First-principles data

Within r2SCAN+rVV10, ordered Ba0.8Ca0.2O (space group #166) is found to have a density of 5.72 g/cm3, an energy above the convex hull of competing phases of 63 meV per atom and an atomization energy per atom of 5.39 eV atom⁻¹.

Within DFT-PBE, PrPt3Be (space group #99) is found to have a V/N of 17.6 Å^3/atom.